First-principles data

α-quartz GeO2 (P3121), (0001) surface, 5.8 Å film by DFT-LDA -> ionization energy 8.18 eV